Formula & Case & Theory & Minimum P-Co distance between adsorbate P and surface Co [Å] \\
\hline
PH3 adsorbed on Co(0001), with a full layer of H in fcc hollows & coverage 1.19 per nm², intact & RPBE & 2.25 \\